Calculated properties

Calculations on Bi7AgGe8Te20 (P1) with r2SCAN+rVV10 yield a ρ of 7.11 g/cm^3, a decomposition energy (negative if stable) of 57 meV atom⁻¹, a cohesive energy of 3.00 eV/atom and a DOS at the Fermi level of 0.41 per eV per atom. With r2SCAN meta-GGA, we obtain for Ni2SmSb2(112) (P4/nmm) (spin-unpolarized) a vacuum work function of 4.16 eV.